r2SCAN on r2SCAN+rVV10 geometries run on amorphous-phase Na2Si2O5, one triplet O2 molecule, energetically preferred site in one glass model, centered 2.8 Å from the nearest atom of the unperturbed network, closest approach O–Na at 2.62 Å (remark: not checked against measurements; a learned potential made the glass; the search can miss sites where the gas takes an electron or reacts) finished: solution energy (relative to the free gas, negative if bound) = 0.00 eV
PBEsol on r2SCAN geometries run on interstitial Ni in a-SiCN:H with 21 at.% H, q = +1, EF = Eg/2 above the VBM, average of the lowest-energy sites of all cells (remark: not checked against measurements; the glass is a bond-switching model; the guest binds to a flaw of the glass in some cells; the glass settled further in some cells) finished: formation energy in the Ni-rich limit (bulk Ni reference) = 1.54 eV, solution energy with a gas-phase Ni atom as reference = -3.92 eV
optB86b-vdW on r2SCAN geometries run on NbN (niobium nitride) (P-6m2, #187), Au at the N position (remark: not checked against measurements) finished: Au impurity formation energy, referenced to bulk Au and N2 = 10.89 eV
PBEsol on r2SCAN geometries run on NbSi2 (niobium silicide) (P6_222, #180), interstitial Cr (remark: not checked against measurements) finished: Cr defect formation energy (reference: elemental bulk Cr) = 2.81 eV
RPBE on r2SCAN geometries run on Mo2C (molybdenum carbide) (Pbcn, #60), Pt at the Mo position, chemical-potential range limited by precipitation of the pure elements or by vacancies forming spontaneously, without other compounds as competing phases (remark: not checked against measurements) finished: defect formation energy of dissolved Pt, Mo-rich chemical potentials, bulk Pt reference = 1.56 eV, defect formation energy of dissolved Pt, C-rich chemical potentials, bulk Pt reference = 1.29 eV
PBEsol on r2SCAN geometries run on Ir-Al compound IrAl (Pm-3m, #221), Ag at the Al position (remark: not checked against measurements; may not be converged with the cell's size) finished: Ag impurity formation energy, referenced to bulk Ag and bulk Al = 2.40 eV
DD-PBE0 on r2SCAN geometries run on single Co impurity in phosphosilicate glass at 1 P : 8 Si, charge state 0, averaged over the lowest-energy site in each cell (remark: not checked against measurements; the glass is a bond-switching model) finished: solution energy with a gas-phase Co atom as reference = -1.50 eV
RPBE on r2SCAN geometries run on Ti2CN (I4_1/amd, #141), Y at the Ti position, chemically ordered alloy (remark: not checked against measurements) finished: Y impurity formation energy, referenced to bulk Y and bulk Ti = 2.18 eV